AuKS2 in Cmcm, orthorhombic was studied in HSE, where its volume equals 32.2 Å³/atom.
BaCuP2Sr in Cmc21, orthorhombic (+1% biaxial strain parallel to (001)) was studied in GGA-PBEsol, where its theoretical band gap equals 0.00 eV.